Calculated properties

melt-quenched amorphous InGaZnO4 (quench rate 3 K/ps), O atom (bonded to 2 Ga and 1 Zn; 2.75 Å from the defect) at an O vacancy holding two H (charge +2; as one H on metal and a hydroxyl; the missing O was bonded to 1 In, 1 Ga and 2 Zn; nearest metals Ga at 1.9 Å, Zn at 2.1 Å, Zn at 2.5 Å, In at 2.6 Å and Ga at 3.5 Å) | DFT-r2SCAN (remark: such values missed their lab check; a learned potential made the glass; includes a lasting rearrangement of the glass) | ¹⁷O quadrupole coupling constant (C_Q) 4.24 MHz | η (EFG) 0.75